DFT results

Formula	Case	Theory	Lowest Wiberg bond order from Zr to the ligand's phosphoryl O	Highest Wiberg bond order from Zr to the ligand's phosphoryl O	Lowest Wiberg bond order from Zr to water	Highest Wiberg bond order from Zr to water
[Zr(P$_{2}$O$_{7}$)(H$_{2}$O)$_{6}$] in water	square antiprismatic, singlet, ligand bound by 2 phosphoryl O; ligand, in any protonation state: pyrophosphate	ωB97M-V/SMD//B3LYP-D4 with no outer waters	0.69	0.70	0.33	0.39